First-principles data

crystal & system & functional & remark & free-surface segregation energy from a substitutional site in bulk Cu (negative if bound) (solute at its most stable site on either fracture surface) [eV] \\
\hline
Si at the Σ11 (332)[1$\bar{1}$0] symmetric tilt grain boundary of fcc Cu & area per solute atom of 1.20 nm² & r2SCAN meta-GGA & not checked against measurements & -0.46 \\